With HSE06, we obtain for ordered Hg$_{0.5}$Zn$_{0.5}$S (010) (space group No. 26) (6.9 Å thick) a CBM depth below vacuum of 4.02 eV.
Calculations on the (001) surface of Rb2K2OBr2 (space group I4/mmm) (8.6 Å film) with PBEsol yield a surface energy γ of 0.07 J/m^2.
With HSE06, we obtain for LaZnSi (space group I-4m2) a density of states within about 0.4 eV of the Fermi energy of 0.440 states/eV per atom.
With r2SCAN, we obtain for the (110) surface of BaHg2 (space group Imma) (10.8 Å film) a mean NN distance of 3.165 Å, a geometric slab thickness excluding atomic radii of 10.09 Å and a shortest interatomic distance of 2.986 Å.
Calculations on a (0001) slab of Ca$_3$Mg$_4$Y$_2$ (roughly 10 angstroms thick, using the ordered phase's crystallographic axes, outermost calcium atoms replaced by strontium) with SCAN+rVV10 yield a density of states within about 0.2 eV of the Fermi energy of 1.018 states/eV per atom.
With r2SCAN, we obtain for a neutral palladium vacancy (V$_\text{Pd}$) (next to 2 Ge and 9 Pd) in Pd$_4$Ge (space group No. 65) (Ge-rich environment, 30 atoms per supercell) a formation energy E$_f$ of 0.88 eV.
Calculations on Hg substituting for In in AuInSn (space group F-43m) (1 in 8) with HSE06 (remark: doubtful) yield a density of states within about 0.4 eV of the Fermi energy of 0.281 states/eV per atom.
Calculations on the (100) surface of Hf2Te3 (space group P21/m) (13.9 Å film) with r2SCAN yield a surface energy γ of 0.56 J/m^2.
With PBEsol, we obtain for a neutral silicon vacancy (V$_\text{Si}$) (10-fold site) in Mn$_6$B$_2$Si (space group No. 71) (36-site supercell) (remark: doubtful) a density of states within about 0.4 eV of the Fermi energy of 1.004 states/eV per atom, a spin polarization near E$_F$ of 5.95 %, a total magnetization of the cell of 3.416 Bohr magnetons and a max. atomic spin moment m$_s$ of 1.755 Bohr magnetons.
Calculations on a sheet of Ag2MoBr6 with r2SCAN yield a unit-cell edge length a of 6.928 Å and a thickness d from the bottommost to the topmost atom of 2.990 Å.
Calculations on CdZnSi2As4 (space group I-4) with LDA+U yield a hole conductivity effective mass (directional harmonic mean) of 0.205 mₑ.
With mBEEF, we obtain for a neutral palladium vacancy (V$_\text{Pd}$) in Pd$_2$Ag$_7$ (space group No. 189) (Ag-rich environment, 27 atoms per supercell) (remark: doubtful: it includes the strain energy of another functional's geometry) a formation energy E$_f$ of 0.52 eV.
With r2SCAN, we obtain for ordered Al$_{0.75}$In$_{0.25}$P$_{0.25}$As$_{0.25}$Sb$_{0.5}$ (space group No. 38) a bulk modulus K of 63 GPa.
Calculations on chlorine on the selenium site (Cl$_\text{Se}$) in Y$_3$Se$_2$ (space group No. 164) (1/14 substitution) with PBEsol yield a substitutional energy of 0.84 eV.
With PET-OMat-S (machine-learned potential), we obtain for a substitutional hafnium atom (Hf$_\text{Co}$) in fcc Co (1/27 substitution) a substitutional energy of -0.06 eV.
With LDA, we obtain for a neutral Ga vacancy (site 2 of 2) in In5Ga2P3Sb4 (space group Cm) (42-atom cell, from the pure elements) (remark: doubtful: it includes the strain energy of another functional's geometry) a formation energy E$_f$ of 1.71 eV.
Calculations on TiMo$_3$W$_2$PtAl (space group No. 6) with MACE-MPA-0 (machine-learned potential) yield a volume per atom of 15.7 Å3/atom.
Calculations on ScPtNiGa (space group P63mc) with r2SCAN yield a calculated VBM–CBM gap of 0.00 eV.
Calculations on a (010) slab of CaAuZn$_2$ (slab thickness of about 10 Å, surface indexed in the ordered cell) with WC yield a density of states within about 0.2 eV of the Fermi energy of 0.531 states/eV per atom.
With PET-OMat-S (machine-learned potential), we obtain for a neutral gallium-on-iridium antisite defect (Ga$_\text{Ir}$) (8-fold site) in La$_3$Ir$_3$Ga$_2$ (space group No. 11) (relative to the pure elements, supercell of 32 atoms) a formation energy E$_f$ of 0.54 eV.
Calculations on Fe$_5$Ni$_7$ (100) (space group No. 12) (15.8 Å thick) with WC yield an electron work function of 4.44 eV.
Calculations on lead on the calcium site (Pb$_\text{Ca}$) in SrCaAuN (space group No. 11) (1/8 substitution) with r²SCAN+rVV10 (remark: doubtful: the moment doesn't fit the electron count, so bands are partly filled on this k-mesh) yield a total magnetization of the cell of 0.911 Bohr magnetons and a max. atomic spin moment m$_s$ of 0.323 Bohr magnetons.
With PET-OMat-S (machine-learned potential), we obtain for Mo$_3$Cr$_4$ (110) (space group No. 139) (6.3 Å thick) a surface energy γ of 2.84 J/m^2.
Calculations on Nb (001) (space group No. 66) (21.6 Å thick) with GAM yield an electron work function of 4.41 eV. In experiments on Nb (bcc, Im-3m), the work function is 4.02 eV (single crystal, (001) face).
Calculations on Sr2Zn3 (space group Cmce) with LDA yield a calculated VBM–CBM gap of 0.00 eV.
Calculations on a neutral sulfur vacancy (V$_\text{S}$) (next to 1 Cu, 2 Mg and 1 Sn) in MgCuSnS$_4$ (space group No. 74) (28-site supercell) with r2SCAN yield a density of states within about 0.4 eV of the Fermi energy of 0.536 states/eV per atom.
Calculations on HfTi$_2$Si$_3$ (space group No. 5) with LAK yield a calculated VBM–CBM gap of 0.00 eV.
Calculations on the (100) surface of Pt2AuGa2 (space group P4/mbm) (11.1 Å film) with LDA yield an electron work function of 5.08 eV.
Calculations on Cu$_3$In (space group No. 71) with r2SCAN yield a density of states within about 0.4 eV of the Fermi energy of 0.261 states/eV per atom.
With HSE06, we obtain for a neutral yttrium-on-gold antisite defect (Y$_\text{Au}$) in Ba$_2$YAuO$_6$ (space group No. 225) (relative to the pure elements, supercell of 40 atoms) (remark: doubtful: it includes the strain energy of another functional's geometry) a formation energy E$_f$ of -4.60 eV.
With r2SCAN, we obtain for a neutral strontium vacancy (V$_\text{Sr}$) (site 2 of 2) in Sr$_2$Au$_3$Ag (space group No. 8) (24-site supercell) a mean radial displacement of the defect's first coordination shell (positive outward) of -0.032 Å and a maximum displacement of a host atom from its unrelaxed position of 0.159 Å.
With PET-OMAD-S (machine-learned potential), we obtain for phosphorus on the antimony site (P$_\text{Sb}$) in La$_3$Au$_3$Sb$_4$ (space group No. 220) (1/16 substitution) a substitutional energy of 0.38 eV.